Computed values

a-SiO2 functionalized with OH at 4.1 groups/nm², C atom (in a molecule with no bond to the surface; bonded to 2 H, O and C) of intact adsorbed SiMe3(OEt), adsorbate coverage of 0.69 per nm² | r²SCAN on r²SCAN+rVV10 geometries (remark: one small patch, and a learned potential made the glass; the surface is metastable, as it has a lower form) | Bader atomic charge q(C) in the electronic ground state: 0.52 e | atoms-in-molecules (AIM) charge on C with the core vacancy present and its charge counted: -0.58 e | increase in the adsorbate's Bader electron population with the core hole (an overestimate of the charge transfer): 0.05
Mo(110) (clean surface), C atom (in C5H13O2Si; bonded to 2 H and 2 C) of reacted Si(nPr)(OMe)3 (split into C5H13O2Si (on Mo) and CH3O (on Mo)), adsorbate coverage of 0.65 per nm² | r²SCAN on r²SCAN+rVV10 geometries (remark: other products may be lower) | Bader atomic charge q(C) in the electronic ground state: 0.11 e | atoms-in-molecules (AIM) charge on C with the core vacancy present and its charge counted: -1.06 e | increase in the adsorbate's Bader electron population with the core hole (an overestimate of the charge transfer): 0.48
Ru(0001) with 1 ML of H in fcc sites, C atom (bonded to 2 N, and to Ru of the surface) of intact adsorbed 1,3-dimethylimidazol-2-ylidene, adsorbate coverage of 0.99 per nm² | r²SCAN on r²SCAN+rVV10 geometries (remark: at best metastable, as a reacted form is lower) | Bader atomic charge q(C) in the electronic ground state: 0.88 e | atoms-in-molecules (AIM) charge on C with the core vacancy present and its charge counted: -0.10 e | increase in the adsorbate's Bader electron population with the core hole (an overestimate of the charge transfer): 0.82
clean monoclinic HfO2(001) surface, C atom (bonded to 2 H, C and S) of intact adsorbed EtSH, adsorbate coverage of 0.95 per nm² | r²SCAN on r²SCAN+rVV10 geometries (remark: the surface is metastable, as it has a lower form; at best metastable, as a reacted form is lower) | Bader atomic charge q(C) in the electronic ground state: -0.04 e | atoms-in-molecules (AIM) charge on C with the core vacancy present and its charge counted: -1.06 e | increase in the adsorbate's Bader electron population with the core hole (an overestimate of the charge transfer): 0.18